Calculated properties

1. trigonal SnGe6C (P3m1, no. 156), +1.5% strain applied along the [0001] axis: PBEsol (remark: without LO-TO splitting) highest optical phonon frequency at Γ 572 cm⁻¹